With HSE06 on r2SCAN geometries, we obtain for an In atom (bonded to 5 O; 3.82 Å from the defect) at an O vacancy holding one H (charge +1; as H on metal; the missing O was bonded to 3 In; nearest metals In at 2.0 Å, In at 2.0 Å, In at 2.2 Å, Ga at 3.5 Å and Zn at 3.7 Å) in amorphous multicomponent oxide with In, Ga and Zn cations in a mole ratio of 3:1:2 (remark: such values missed their lab check, which had only other elements; a learned potential made the glass) a ¹¹⁵In NQCC (C_Q) of 270 MHz.
Calculations on an O atom (bonded to 1 In, 1 Ga and 2 Zn; 2.71 Å from the defect) at an O vacancy (charge 0; the missing O was bonded to 1 In, 1 Ga and 2 Zn; nearest metals Ga at 1.7 Å, In at 1.8 Å, Zn at 2.5 Å, Zn at 2.6 Å and Ga at 3.4 Å) in InGaZnO4 (amorphous, quench rate = 270 K/ps) with LAK on r2SCAN geometries (remark: such values missed their lab check; a learned potential made the glass; the sign means little, as η is near 1) yield a ¹⁷O C_Q of 2.18 MHz.
Calculations on the reaction SiCl2* → SiCl* + Cl* on Ru(0001) precovered with 15.7 Si per nm² (1.02 nm² cell) with r2SCAN+rVV10//rev-vdW-DF2 (remark: not checked against measurements; the layer is metastable) yield a ΔE of reaction with adsorbates at infinite separation of -0.51 eV.
With r2SCAN meta-GGA, we obtain for an O atom (bonded to 4 In at 2.13 to 2.35 Å) (the lower in coupling of 2 such) in am-In2O3 (pristine, quenched model 1) (remark: such values missed their lab check; a learned potential made the glass) a ¹⁷O C_Q of -2.12 MHz and an EFG tensor asymmetry of 0.62.
With ωB97M-V//ωB97X-D3(BJ), we obtain for the gas-phase dissociation NbOCl3⁺ → NbOCl2⁺ + Cl (remark: not checked against measurements) a dissociation energy (T = 0 K) of 1.49 eV.
With r2SCAN meta-GGA, we obtain for an In atom (bonded to 6 O; to 5 O without the defect; 2.93 Å from the defect) at an O vacancy (charge +2; the missing O was bonded to 2 In and 2 Zn; nearest metals Zn at 1.8 Å, In at 2.3 Å, Zn at 2.9 Å, In at 2.9 Å and Zn at 3.2 Å) in amorphous multicomponent oxide with In, Ga and Zn cations in a mole ratio of 2:1:2 (remark: not checked against measurements; a learned potential made the glass; without the cell's charged background, about 0.2 eV higher per unit of positive charge; with the core hole its sign may differ) a ΔEB(In 1s, initial state) with respect to the pristine-film In average of 0.23 eV and an initial-state contribution to the In 1s binding energy shift, referenced to the same atom with no defect present of -0.11 eV.
Calculations on (3-dimethylaminopropyl)dimethylindium adsorbed on hydroxylated wurtzite ZnO(0001), with 5.6 bridging OH per nm² (non-dissociative adsorption, θ = 0.92 nm⁻²) with r2SCAN+rVV10 (remark: partly dissociated, with a bond stretched by over 18%; the slab has an unscreened polarization field; a bond of the surface opens) yield a total Bader charge summed over the adsorbate atoms, net of nuclear charge of -0.01 e and an adsorption-induced vacuum level shift of 1.01 eV.
Calculations on dissociative electron capture by gaseous Se(CF3)2 to form the Se(CF3)⁻ anion and neutral CF3 with ωB97M-V//ωB97X-D3(BJ) (remark: not checked against measurements) yield a minimum energy thermochemically required for the reaction at 0 K of -0.19 eV.
With r2SCAN with HSE06 band edges, we obtain for an interstitial C atom in ceria (CeO2) (Fm-3m) (remark: a lower state may be missing; such peaks were too low in GaN) an Eem (radiative h⁺ capture, initial charge +3) of 1.88 eV.
With r2SCAN+rVV10 + transition-state theory with a kT/h prefactor, we obtain for a first-layer C_Si antisite with one dangling bond and three C nearest neighbors close to the SiO2 interface on the polar surfaces of 4H-SiC (model 4) (0.9 Å into the 4H-SiC from interface 1, the Si face, (0001), of 4H-SiC against SiO2, total charge 0, reaction: C• + H2 → C-H + H) (remark: one path at one site in one model; the same calculation in HSE06 missed its lab check) a log10 of the forward rate constant (s⁻¹) from the ZPE-corrected barrier at 125 °C of 7.2 and a log10 of the forward rate constant (s⁻¹) from the ZPE-corrected barrier at 400 °C of 9.8.
Calculations on the reaction [C4H7O]* + Mo(PhEt)2 → [C4H7O]Mo(PhEt)* + PhEt (Mo(PhEt)2 = bis(ethylbenzene)molybdenum) at a full inhibitor layer of butanal (bound by butanal → C4H7O* + ½ H2; 4.0 per nm²), less one molecule per cell, on bare W(110) slab (1.48 nm² surface unit cell, gas-phase pressure of 10 Pa) with transition-state theory on rev-vdW-DF2//r2SCAN+rVV10 (remark: not checked against measurements; from a constrained structure, not a true saddle; the true top may be higher; with estimated vibrations) yield a log10[k(250 °C)/s⁻¹] for the adsorbed precursor state reacting of -3.0.
With r2SCAN ΔSCF on r2SCAN+rVV10 geometries, we obtain for a Si atom (bonded to N and 3 C) of intact adsorbed SiMe3(NMe2) on Ir(111), with a quarter layer of O in fcc hollows (2×2) (coverage 0.98 per nm²) (remark: not checked against measurements; at best metastable, as a reacted form is lower) an initial-state part of the Si 2p3/2 shift (relative to Si bonded to N and 3 C in gaseous SiMe3(NMe2), after adding the adsorbate-free surface's work function) of 1.78 eV.
Calculations on an interstitial Mo atom in orthorhombic tantalum(V) nitride (Δμi = 0 for all elements, relative to the elemental phases) with HSE06 hybrid DFT (remark: a lower state may be missing; an unsure finite-size correction; a hybrid suits this metal reservoir poorly; not checked against measurements) yield a formation energy (charge +6, Fermi level at VBM) of -6.49 eV.
With r2SCAN+rVV10, we obtain for polar orthorhombic (Pca21) ZrO2 with Dy on 18.8% of the cation sites and compensating vacancies on 4.69% of the O sites (zero external stress, random alloy modelled by one Zr26Dy6O61 SQS) (remark: the polar phase is strongly distorted; a more distorted form of the stress-free polar phase is lower) a density of 6.450 g/cm3 and an effective frequency of the polar phonons of 264 cm^-1.
Calculations on the RuF2* ⟶ RuF* + F* dissociation on the mixed Ru/Si-terminated (110) facet of RuSi (CsCl type) with rev-vdW-DF2 (remark: this method missed its lab check) yield an energy barrier for the surface reaction from the adsorbed initial state of 0.35 eV.
With rev-vdW-DF2//r2SCAN+rVV10, we obtain for Cl-modified α-quartz SiO2(0001) with Cl in place of 6.3 OH per nm², on a surface of 9.7 geminal silanols per nm² (1.44 nm² supercell) a vacuum level offset between the modified and unmodified surfaces (modified minus unmodified), referenced to the bulk-like region of the slab of 0.40 eV.